Calculations on perovskite-phase BaZrO3 with 2 sodium substituted for barium and 1 oxygen vacancy for every 8 formula units (energetically lowest arrangement found, zero-stress geometry, Pmm2, pseudocubic a ≤ b ≤ c (a shortest, c longest)) with r2SCAN+rVV10 (remark: not checked against measurements) yield an a of 4.161 Å, a lattice parameter b of 4.163 Å, a lattice constant c of 4.200 Å, a V_f.u. of 72.77 Å3 and an average inter-octahedral bond angle at the shared anions of 171.8 deg.
With PBEsol ΔSCF on r2SCAN+rVV10 geometries, we obtain for a C atom (in C2H5; bonded to 2 H and C, and to Al of the surface) of reacted AlEt3 (split into C4H10Al (on Al and N) and C2H5 (on Al)) on AlN(10-10) (clean surface) (adsorbed at a surface density of 1.08 × 10¹⁴ per cm²) (remark: not checked against measurements; other products may be lower) a ΔE_B(C 1s) with C bonded to 2 H, C and Al in gas-phase AlEt3 as zero of -1.09 eV.
With r2SCAN+rVV10, we obtain for a single W adatom on the Cu(111) surface whose outermost layer is one-quarter Ni (remark: this method missed its lab check on metal adatoms; the added element's arrangement is assumed) an adsorption energy relative to the free atom (negative = bound) of -3.823 eV.
Calculations on Al on Si's site next to C on Si's site in 4H-SiC [P63mc] (4H polytype, charge 0, spin 1/2, on the quasi-cubic site of Si and the quasi-cubic site of Si, about C1 symmetry, nucleus: Si with 4 C at 1.87 to 1.94 Å, 1.94 Å from the atom with the most spin) with DD-PBE0 on HSE06 geometries yield a net spin within the atom's Voronoi cell of 0.007 electrons.
Calculations on the ligand transfer F* + BCl3 → Cl* + BFCl2, which hands Cl to a top Li atom (originally bonded to 5 F) on LiF(100) (1.18 nm² cell) with RPBE//r2SCAN+rVV10 (remark: not checked against measurements) yield an adsorption energy before reaction (negative if bound) of 0.08 eV, an overall reaction energy, separated reactants to separated products of -0.09 eV, a ΔE from separated reactants to adsorbed products, prior to desorption of 0.04 eV and an energy of the desorbed gaseous product relative to its adsorbed state of -0.12 eV.
Calculations on an Al atom (bonded to 3 O and Al of the surface) of the adsorbed product of the step O-H* + (O)2AlEt* → (O)3Al* + C2H6 (earlier: AlEt3 monomer binds at O-H and loses Et as C2H6, then the grafted group loses Et as C2H6 to another O-H) on hydroxylated α-Al2O3(0001), with 15.3 bridging OH per nm² (coverage 0.73 per nm²) with PBEsol ΔSCF on r2SCAN+rVV10 geometries (remark: its lab check passed, but had no case like this; its calibration, in a metal, may not carry over; the product may have lower forms) yield an E_B(Al 2p3/2) (adsorbate-free surface E_vac = 0, calibrated to one experimental line) of 77.23 eV.
Calculations on SiGe (F-43m) at a substitutional Be doping level of 7.3×10²⁰ cm⁻³ (Si-site dopant fraction x = 3.12%) (ordered alloy, periodic dopants in charge state q = 0, undoped lattice parameters from r2SCAN, w/o SOC) with TASK on r2SCAN geometries (remark: not checked against measurements) yield a Fermi level position below the valence band maximum of the undoped host at the same hole concentration with a jellium background of 0.498 eV.
Calculations on vanadium (V, which isn't a vacancy) on Al's site in Al2SbAs [P-4m2] (an ordered alloy) with HSE06 (remark: this method missed its lab check) yield a most positive stable charge state of 0.00 e and a lowest stable charge state of -1 e.
Calculations on the aqueous cleavage of the Al-O bond of [AlF2(H2O)3-OH2]⁺ by water (3 further explicit waters, in pure water, water exchange) with ωB97M-V/C-PCM//B3LYP-D4 (remark: this method missed its lab check; ωB97M-V's barriers on metals are below measured ones) yield an activation free energy at 25 °C (largest rise from the reactants or any earlier minimum) of 45.9 kJ/mol and a per-bond log10 TST rate (rate in s⁻¹) in water alone at T = 25 °C of 4.8.
Calculations on Si–N bond scission by aqueous HF/H3PO4 in the SiN_x model cluster Si(NH2)2(OH)-N(SiH3)2 (microsolvated by 3 additional H2O, c(preassociated etchant) = 1 mol/L, associative path) with ωB97M-V/SMD//B3LYP-D4 (remark: this method missed its lab check; probably overstates the barrier, as another protonated group would leave first; ωB97M-V's Si-N barriers are far below those from measured etch rates) yield a gas-phase electronic energy component of the Gibbs free energy of activation at 25 °C of 63.7 kJ/mol, a continuum solvation contribution to the Gibbs energy of activation at 25 °C of -3.0 kJ/mol, a zero-point energy contribution to the Gibbs free energy of activation at 25 °C of -14.0 kJ/mol, a thermal correction to ΔH‡ at 25 °C (ZPE not included) of 0.8 kJ/mol and a -TΔS term in the Gibbs free energy barrier at 25 °C of -2.1 kJ/mol.
Calculations on a rearranged amorphous SiO2 surface with free OH at an adsorbed HCl coverage of 1.4 nm⁻² (simulation cell with a 1.45 nm² cross-section parallel to the surface) with r2SCAN+rVV10 (remark: a rebuilt layer, which a real surface needn't reach; from a provisional projection; one patch of a glass that a learned potential made) yield an initial-state average ICOHP of the back bonds to O left unbroken, for surface Si that gains 1 added Cl neighbors of -8.95 eV and an average Si-O back-bond ICOHP after surface modification (unbroken bonds, surface Si with 1 added Cl) of -8.72 eV.
Calculations on the band of the symmetric N-H stretch of weakly hydrogen-bonded NH2 bonded to Hf and Si (one mode per cell) at the reacting site after the step N-Hf(NH2)(NEtMe)2* + NH3 → N-Hf(NH2)2(NEtMe)* + HNEtMe (earlier: Hf(NEtMe)4 binds at N-H and loses NEtMe as HNEtMe, then NH3 replaces the grafted group's NEtMe with NH2, releasing HNEtMe) on β-Si3N4(0001) with NH2 and NH coverages of 6.0 and 6.0 nm⁻² (cell covering 1.5 square nanometres) with PBEsol (remark: not checked against measurements; the product may have lower forms) yield an absolute IR intensity A per cell (E-field perpendicular to the surface) of 0.2 km/mol.